- isolated system of one neutral scandium atom and one neutral niobium atom, lowest electronic state found, head-on collision, by centre-of-mass energy: scalar-relativistic ωB97M-V (remark: not checked against measurements) closest-approach distance at 1000 eV 0.572 Å, closest-approach distance at 3000 eV 0.3924 Å
- diamond cubic silicon, boron-cobalt pair (B_Si–Coᵢ), charge 0, spin 1, about C3v symmetry, nucleus: B with 4 Si at 2.09 to 2.15 Å and 1 Co at 2.17 Å, part of the defect, 2.17 Å from the atom with the most spin: r²SCAN on HSE06 geometries ¹¹B quadrupolar coupling constant C_Q -0.52 MHz, Voronoi atomic spin population ρ 0.085 electrons
- a-InGaZnO₄ at a low density of 5.53 g/cm³, O atom (bonded to 3 In; 2.90 Å from the defect) at an O vacancy (charge +2; the missing O was bonded to 3 In and 1 Ga; nearest metals Ga at 2.1 Å, In at 2.3 Å, In at 2.6 Å, In at 2.6 Å and Ga at 3.3 Å): r²SCAN (remark: not checked against measurements; a learned potential made the glass; includes a lasting rearrangement of the glass; without the cell's charged background, about 0.2 eV higher per unit of positive charge; with the core hole its sign may differ) initial-state O 1s binding energy relative to the average for oxygen in the defect-free film 0.22 eV, change in the atom's initial-state O 1s binding energy on introducing the defect 0.47 eV
- Ru(0001) surface, no adsorbates or surface termination groups, reaction SiH2Cl* → SiH2* + Cl* (further dissociation; following SiH2Cl2 → SiH2Cl* + Cl*; the grafted Si is bonded to three Ru of the surface), 1.01 nm² cell: r²SCAN+rVV10 (remark: a ligand had already left the adsorbed group, unlike in the equation; the starting fragment isn't quite the equation's) R(Si-Cl) in the transition-state geometry, bond broken 2.51 Å, lower bound on the imaginary frequency of the transition state 123 cm⁻¹